Formula, System, Functional, Remark, Result
"TiSi2(001) (Strukturbericht C54, clean surface)", "surface Ti atom (bonded to H and 8 Si, and to Ge of the adsorbate; level with the adsorbate-free surface's top heavy atom; one of 2 alike) beside intact adsorbed GeH4, adsorbed at an areal density of 0.64/nm²", RPBE ΔSCF on r2SCAN+rVV10 geometries, "its lab check passed, but had no case like this; the thin slab distorts; the surface is metastable, as it has a lower form; partly dissociated, with a bond stretched by over 18%; its calibration, in a metal, may not carry over; at best metastable, as a reacted form is lower", Fermi-referenced Ti 2p3/2 XPS binding energy calibrated to a single measured peak 453.96 eV
bare TiN(100), "surface Ti atom (bonded to 5 N and H, and to C of the adsorbate; 0.1 Å below the adsorbate-free surface's top heavy atom) beside intact adsorbed GaEt3, coverage 0.86 per nm²", PBEsol ΔSCF on r2SCAN+rVV10 geometries, "its lab check passed, but had no case like this; its calibration, in a metal, may not carry over", Fermi-referenced Ti 2p3/2 XPS binding energy calibrated to a single measured peak 454.82 eV
amorphous Al2O3 capacitor with TiN(001) electrodes and 5.2 excess O atoms per nm², Ti atom (bonded to 5 N at 1.93 to 2.15 Å; 2.2 Å from the defect's centre; 0.3 Å into the electrode from the electrode's outer plane) at an O vacancy (1.9 Å into the amorphous Al2O3 from the electrode's outer plane) in a stack, LAK ΔSCF on r2SCAN geometries, "atoms' shifts narrowly missed their lab check; one small model of the interface; the stack has a lower, rebuilt form", "XPS binding energy of Ti 2p3/2 with respect to the Fermi level, calibrated to a single experimental line 455.25 eV; Ti 2p binding energy shift with respect to the average peak position within the electrode without the defect 0.34 eV"
orthorhombic Hf0.5Zr0.5O2 between TiN(111) electrodes with 5.6 more O per nm², "Ti atom (bonded to 3 N at 2.06 to 2.13 Å, 1 C at 2.08 Å and 2 O at 2.14 to 2.23 Å; bonded to the added C; in the electrode's outer plane that the polarization points towards) at C on O's site (1.4 Å outside the electrode's outer plane that the polarization points towards) in a stack", r2SCAN ΔSCF, atoms' shifts narrowly missed their lab check; one small model of the interface; the oxide has a head-to-head domain wall, "XPS binding energy of Ti 2p3/2 with respect to the Fermi level, calibrated to a single experimental line 454.80 eV; Ti 2p binding energy shift with respect to the average peak position within the electrode without the defect -0.36 eV"
amorphous HfO2 between TiN(111) electrodes with 5.2 more O per nm², mean line of the regular Ti atoms inside the electrode in a stack, LAK ΔSCF on r2SCAN geometries, "one small model of the interface; the stack has a lower, rebuilt form", "XPS binding energy of Ti 2p3/2 with respect to the Fermi level, calibrated to a single experimental line 455.08 eV"
"fluorinated rutile TiO2(110), with 5.2 terminal F and 5.2 bridging F per nm²", -, HSE06 ΔSCF on r2SCAN+rVV10 geometries, "its lab check passed, but had no case like this; one of several forms of this termination; the surface is metastable, as it has a lower form; its calibration, in a metal, may not carry over", "Ti 2p3/2 binding energy (interior line, about 5 Å deep, referenced to the vacuum level, calibrated to one measured line) 465.50 eV"
non-crystalline HfO2 layer over a non-crystalline SiO2 underlayer, added Ti atom (bonded to 6 O at 1.78 to 2.27 Å; 0.4 Å into the amorphous HfO2 from the interface) at Ti on Hf's site (charge 0; 0.4 Å into the amorphous HfO2 from the interface) in a stack, HSE06 ΔSCF, atoms' shifts narrowly missed their lab check; one small model of the interface, Ti 2p3/2 BE vs. amorphous HfO2 VBM (calibrated to one measured line) 456.22 eV
β-Si3N4(0001) surface with 6.0 NH2 and 6.0 NH groups per nm², "Ti atom (in C9H21O3Ti; bonded to 3 O, and to N of the surface) of the adsorbed product of the step N-H* + Ti(OiPr)4 → N-Ti(OiPr)3* + iPrOH, adsorbed at an areal density of 0.67/nm²", r2SCAN ΔSCF on r2SCAN+rVV10 geometries, "its lab check passed, but had no case like this; its calibration, in a metal, may not carry over; the product may have lower forms; less sure, as electrons probably drifted into a level that the hole pulls down; less sure for a transition metal in a compound", binding energy E_b of the titanium 2p3/2 level with respect to the vacuum level of the surface without adsorbates (calibrated to one measured line) 460.91 eV
amorphous layers of HfO2 and SiO2 between TiN(001) contacts with 1.7 × 10¹⁴ cm⁻² of additional oxygen, Ti atom (bonded to 1 O at 2.05 Å and 5 N at 2.06 to 2.15 Å; in the electrode's outer plane against the amorphous HfO2) in a stack, r2SCAN ΔSCF, atoms' shifts narrowly missed their lab check; one small model of the interface, "XPS binding energy of Ti 2p3/2 with respect to the Fermi level, calibrated to a single experimental line 455.36 eV; Ti 2p CLS vs. mean BE inside the electrode 0.23 eV"
α-cristobalite SiO2(101) with 4.9 single silanols per nm², "Ti atom (bonded to 4 I, and to O of the surface) of intact adsorbed TiI4, coverage 0.61 per nm²", HSE06 ΔSCF on r2SCAN+rVV10 geometries, "its lab check passed, but had no case like this; its calibration, in a metal, may not carry over; less sure for a transition metal in a compound", binding energy E_b of the titanium 2p3/2 level with respect to the vacuum level of the surface without adsorbates (calibrated to one measured line) 462.61 eV
bare Ru(0001), "Ti atom (bonded to 4 Br, and to 4 Ru of the surface) of intact adsorbed TiBr4, coverage 0.99 per nm²", r2SCAN ΔSCF on r2SCAN+rVV10 geometries, "its lab check passed, but had no case like this; partly dissociated, with a bond stretched by over 18%; its calibration, in a metal, may not carry over; less sure for a transition metal in a compound", Fermi-referenced Ti 2p3/2 XPS binding energy calibrated to a single measured peak 454.42 eV
bare Mo(110), "Ti atom (in ClTi; bonded to Cl, and to 4 Mo of the surface) of the adsorbed product of the step TiCl2* → TiCl* + Cl* (earlier: TiCl4 dissociates at its bond to Cl, then the fragment gives Cl to the face), coverage 0.89 per nm²", RPBE ΔSCF on r2SCAN+rVV10 geometries, "its lab check passed, but had no case like this; its calibration, in a metal, may not carry over; the product may have lower forms; less sure for a transition metal in a compound", Fermi-referenced Ti 2p3/2 XPS binding energy calibrated to a single measured peak 453.87 eV
TiN(001)/amorphous ZrO2/TiN(001), Ti atom (bonded to 5 N at 2.08 to 2.13 Å and 1 O at 2.13 Å; in the electrode's outer plane) in a stack, LAK ΔSCF on r2SCAN geometries, "atoms' shifts narrowly missed their lab check; one small model of the interface; the stack has a lower, rebuilt form", "XPS binding energy of Ti 2p3/2 with respect to the Fermi level, calibrated to a single experimental line 455.29 eV; Ti 2p CLS vs. mean BE inside the electrode 0.30 eV"
bare α-Al2O3(0001), "Ti atom (bonded to 4 Cl, and to 3 O of the surface) of intact adsorbed TiCl4, coverage 0.73 per nm²", r2SCAN ΔSCF on r2SCAN+rVV10 geometries, "its lab check passed, but had no case like this; partly dissociated, with a bond stretched by over 18%; its calibration, in a metal, may not carry over; less sure, as electrons probably drifted into a level that the hole pulls down; less sure for a transition metal in a compound", binding energy E_b of the titanium 2p3/2 level with respect to the vacuum level of the surface without adsorbates (calibrated to one measured line) 463.47 eV